Calculated properties

OH adsorbed on the (111) face of iridium already covered with 1.9 cyclopentadienyl ligands per square nanometer, A = 1.61 nm² by rev-vdW-DF2 (remark: the layer has a lower arrangement that the search missed) → smallest bond length between O of the adsorbate and Ir of the surface 2.02 Å, internal O-H bond length of the adsorbate 0.98 Å